Calculated properties

crystal	space group	method	remark	energy relative to the P63/mmc structure [meV/atom]
orthorhombic SnCu	Cmcm, No. 63	PET-OMat-S (machine-learned potential)	-	42.26
gamma-GaSe	R3m	SCAN+rVV10	-	-1.01
V2CGe	C2/m	SevenNet-0 (machine-learned potential)	doubtful	4.92
rhombohedral Hf2GaC	R3m, No. 160	WC	doubtful: it includes the strain energy of another functional's geometry	33.31
delafossite CuGaO2	R-3m, No. 166	LDA	doubtful: it includes the strain energy of another functional's geometry	-0.06
rhombohedral Ti2InN	R3m, No. 160	HSE06	doubtful: it includes the strain energy of another functional's geometry	25.12
orthorhombic Ru3Ir	Pmm2, No. 25	PET-OMat-S (machine-learned potential)	-	8.85
orthorhombic WRu3	Pmm2, No. 25	WC	doubtful: it includes the strain energy of another functional's geometry	38.19
orthorhombic MgCN2	Pnma, No. 62	HSE06	doubtful: it includes the strain energy of another functional's geometry	32.14
B3 MgO	-	LDA	-	97.85